Calculated properties

HSE06 run on SiO2 on the polar faces of 4H-SiC, C atom (bonded to 1 C at 1.73 Å and 4 Si at 1.88 to 1.92 Å; 2.7 Å from the defect's centre; 1.4 Å into the 4H-SiC from the interface at the Si face (0001) of 4H-SiC) at interstitial H (charge +1; 0.6 Å into the amorphous SiO2 from the interface at the Si face (0001) of 4H-SiC) in a stack (remark: one small model of the interface) finished: IAO atomic charge of carbon in the electronic ground state = -0.89 e
r2SCAN run on a-In–Ga–Zn–O with cation ratio In:Ga:Zn = 1:1:2, O atom (of a hydroxyl; neighbours Zn at 1.96 Å (which has 4 O), In at 2.13 Å (5 O); H at 0.979 Å; 0.98 Å from the defect) at interstitial H (charge +1; as a hydroxyl; nearest metals Zn at 2.3 Å, In at 2.5 Å, Zn at 2.6 Å, In at 2.7 Å and Zn at 3.2 Å) (remark: such values missed their lab check; a learned potential made the glass; the sign means little, as η is near 1) finished: ¹⁷O quadrupolar coupling constant C_Q = -5.45 MHz, asymmetry parameter η of the electric field gradient tensor = 0.96
RPBE on rescaled rev-vdW-DF2 geometries run on Mo substituting for one Co atom at a depth of 3.8 Å in Si-terminated CoSi₂(111) (remark: the same calculation in rev-vdW-DF2 missed its lab check on pure metals; the thin clean slab is slightly more stable with its upper planes slid; a whole plane shifted sideways, so it may depend on the slab's size) finished: ΔE for host + Mo(s) → host with Mo replacing one Co + Co(s, ferromagnetic) = 2.10 eV
scalar-relativistic ωB97M-V run on isolated system of one neutral cesium atom and one neutral gold atom, lowest electronic state found, relative to the separated-atom limit (remark: not checked against measurements) finished: pair interaction energy at an interatomic distance of 1.5 Å = 40.19 eV, pair interaction energy at an interatomic distance of 1.6 Å = 26.16 eV, pair interaction energy at an interatomic distance of 1.8 Å = 10.63 eV, pair interaction energy at an interatomic distance of 2 Å = 3.655 eV, pair interaction energy at an interatomic distance of 2.2 Å = 0.412 eV, pair interaction energy at an interatomic distance of 2.4 Å = -1.179 eV